First-principles data

Nb3Zr2W3 (Immm), +1.2% shear strain between [100] and [001] by PBEsol => mean density of states in a window of roughly ±0.2 eV centred on EF 1.077 states/eV per atom, strain energy per atom 0.394 meV/atom, shearing stress 0.596 GPa
Fe2Pt7 (P-31m), +1.5% uniaxial strain along [0001] by PBEsol => mean density of states in a window of roughly ±0.2 eV centred on EF 0.943 states/eV per atom, spin polarisation of the electronic states near the Fermi level -23.67 %, maximum site-projected spin moment 3.098 μ_B, local orbital moment on the most magnetic species 0.078 μ_B, strain energy per atom 2.996 meV/atom, axial stress under uniaxial loading (tensile positive) 4.264 GPa